DFT results

PbSi2CGe2 (space group P3m1) by HISS → electronic density of states near the Fermi level (within about 0.2 eV) 0.016 states/eV per atom, Hill-averaged shear modulus GH 68.37 GPa, VRH Young's modulus 165.2 GPa, elastic stiffness c11 197.2 GPa, elastic stiffness c12 47.70 GPa, elastic stiffness c13 34.90 GPa
OP2Zr2 (space group C2/m), -2% (100) biaxial strain by LDA (remark: doubtful: the result may owe much to the strain of another method's geometry) → electronic density of states near the Fermi level (within about 0.2 eV) 0.177 states/eV per atom